DFT results

With PBE, we obtain for ScMn6Sn4Ge2 (P6/mmm) a net magnetic moment of 0.9 μB/atom.

Calculations on ordered In0.5Ga0.5N (P-4m2) with PET-OMAD-S (machine-learned potential) yield a formation energy of -0.3 eV/atom.